First-principles data

Within optB88-vdW//rev-vdW-DF2, Ni(EtCp)2 adsorbed on Ni/Si-terminated NiSi(111) precovered with 3.9 CH3 per nm² (1.54 nm² cell) (remark: the same calculation in rev-vdW-DF2 missed its lab check on clean surfaces) is found to have an adsorption energy E_ads (negative = bound) of -1.71 eV and a change in adsorption energy relative to the clean surface (positive = weaker binding) of 0.50 eV. an intermediate formed when ZrF4 undergoes gas-phase ligand exchange with SiH2Cl2 to yield ZrHF3 and SiHCl2F (S = 0, new bonds formed and old bonds not yet broken) was studied in ωB97X-D3(BJ), where its ΔS(298 K, 1 bar) relative to separated reactants equals -153.4 J/(mol K), its internuclear distance R(Zr–Si) of the additional bond between the two reactant fragments equals 2.91 Å, its Mayer bond order of the additional Zr–Si bond between the two reactants equals 0.20, its internuclear distance R(Zr–Cl) of the additional bond between the two reactant fragments equals 2.75 Å, its Mayer bond order of the additional Zr–Cl bond between the two reactants equals 0.33 and its sum of Hirshfeld atomic charges Σq over the fragment from reactant 1 equals -0.07 e.